Calculated properties

Compound, Space group, System, Functional, Remark, Result
La2YMg3Ir2Pt, Amm2, -, r2SCAN, -, EFG asymmetry (La) 0.12
orthorhombic Cs2Zn3S4, "Ibam, no. 72", conduction electrons, HSE06+SOC, -, S at carrier concentration 1e+21 cm⁻³ and T = 900 K -75 μV/K
marcasite-type CoTe2, -, -, r2SCAN+SOC, -, Te orbital magnetic moment (spin quantization axis along a) 0.020 Bohr magnetons; orbital moment μ_L of Te for b-axis magnetisation 0.016 Bohr magnetons
Ti5NbMn6, Immm, -, r2SCAN, -, energy above the convex hull 17 meV atom⁻¹
tetragonal Ag4Au4In, "I4/mmm, no. 139", 197Au Mössbauer spectroscopy, r2SCAN, -, nuclear quadrupole splitting of Au -0.24 mm/s; electric field gradient (EFG) V_zz at gold nuclei -2.24 ×10²¹ V/m²; EFG asymmetry (Au) 0.31
Li2UO4, Pnma, -, r2SCAN+SOC, -, thermoelectric power of the undoped crystal at 900 K 967 μV/K
tetragonal Ag2ScGaSe4, "I-4, no. 82", -, r2SCAN+rVV10, -, "single-axis rms displacement u_rms (Ag, 298 K) 0.228 Å; single-axis rms displacement u_rms (Sc, 298 K) 0.140 Å; single-axis rms displacement u_rms (Ga, 298 K) 0.138 Å; single-axis rms displacement u_rms (Se, 298 K) 0.159 Å"
rhombohedral ZnInAsTe, "R3m, no. 160", -, r2SCAN+rVV10 with HSE06 band edges, -, p-type pinning level above the valence band edge 0.08 eV; n-type doping limit below the CBM -0.22 eV
hexagonal NdAuSn, "P6_3mc, no. 186", -, r2SCAN, -, electric field gradient (EFG) V_zz at gold nuclei 8.42 ×10²¹ V/m²; EFG asymmetry (Au) 0.00; magnitude of C_Q(Au) 111 MHz; highest-frequency Au NQR line 55.7 MHz
Bi12TiO20, I23, "Sn on Bi's site, in the growth that favours it most", r2SCAN with HSE06 band edges, -, defect formation energy at the valence band maximum (q = +1) -0.65 eV
hexagonal SrCuSb, "P6_3/mmc, no. 194", -, GW (G0W0 from HSE06), -, theoretical bandgap energy 0.65 eV
triclinic CsCr4VSe8, "P-1, no. 2", -, r2SCAN, -, per-atom electron population of the occupied Cs(5p) states 6.0; centre of gravity of the occupied Cs 5p states with respect to the top of the valence band -8.96 eV; per-atom electron population of the occupied Cr(3d) states 4.7; centre of gravity of the occupied Cr 3d states with respect to the top of the valence band -2.44 eV; per-atom electron population of the occupied V(3d) states 3.6; centre of gravity of the occupied V 3d states with respect to the top of the valence band -1.83 eV
ZnAl2Se4, Fd-3m, electrons, HSE06+SOC, -, max. power factor/τ (T = 300 K) 8.7 ×10¹⁰ W/(m K² s); max. power factor/τ (T = 600 K) 26 ×10¹⁰ W/(m K² s); max. power factor/τ (T = 900 K) 49 ×10¹⁰ W/(m K² s)
triclinic AuSiF6, "P-1, no. 2", at T = 300 K, r2SCAN+rVV10, -, κ_lat 3.6 W/m-K; lattice thermal conductivity κ_l in the absence of isotopic disorder 3.6 W/m-K; lattice contribution to the thermal conductivity with 100 nm grains 2.8 W/m-K; phonon thermal diffusivity D_ph 1.3 mm²/s; mode-heat-capacity-weighted average anharmonic linewidth as a percentage of frequency 2.8
Al0.7Nb0.3O1.8 on a 4H-SiC substrate, -, -, r2SCAN, a learned potential made the glass, density of the insulating layer 3.362 g/cm³; insulator's high-frequency relative permittivity ε_∞ 3.110
Yb on diamond(001), -, -, r2SCAN, -, specific interfacial energy 2.39 J/m2
rhombohedral Li2SrMnBr6, "R3, no. 146", -, r2SCAN+SOC, -, orbital moment of Mn for c-axis magnetisation 0.012 Bohr magnetons; Mn orbital magnetic moment (spin quantization axis along a) 0.012 Bohr magnetons
monoclinic LaCuS2, "P2_1/c, no. 14", H_i defect, DD-RSH-CAM, -, transition level ε(−1/+1) measured from the VBM 1.47 eV; transition level ε(−1/+1) measured down from the CBM 0.99 eV
orthorhombic BaMgO2, "Cmcm, no. 63", "Mg_Ba defect, at the defect's most favorable μ limit", r2SCAN with HSE06 band edges, -, defect formation energy at the valence band maximum (q = +1) 1.55 eV
rhombohedral LaAlO3, "R-3c, no. 167", N_O-Sr_La, PBE0, -, transition level ε(+2/+3) measured from the VBM 1.06 eV; transition level ε(−2/−1) measured from the VBM 2.57 eV
tetragonal SrMnAsF, "P4/nmm, no. 129", -, r2SCAN, -, antiferromagnetic-to-paramagnetic transition temperature 228 K; mean-field ordering temperature 1040 K; energy span of the magnon dispersion 122 meV; maximum magnon velocity v_max 31 km/s
monoclinic Fe2Co3, "C2/m, no. 12", -, r2SCAN+SOC, -, magneto-crystalline anisotropy energy density K_MCA 0.25 MJ/m³; magnetic anisotropy ΔE 0.018 meV per magnetic atom; anisotropy field B_a 0.27 T; dimensionless magnetic hardness (κ) 0.24; upper limit of the energy product 450 kJ/m³
orthorhombic RbMnAsO, "Pmc2_1, no. 26", -, r2SCAN shifted to the HSE06 gap, -, real part of the complex refractive index at 589 nm 2.27
CuCrF6, R-3, at 600 K, r2SCAN+U, -, κ_lat 6.3 W/m-K; lattice thermal conductivity κ_l in the absence of isotopic disorder 6.4 W/m-K; lattice contribution to the thermal conductivity with 100 nm grains 5.4 W/m-K; phonon thermal diffusivity D_ph 1.8 mm²/s; C_V 3.54 MJ/(m³ K); mode-heat-capacity-weighted average anharmonic linewidth as a percentage of frequency 4.3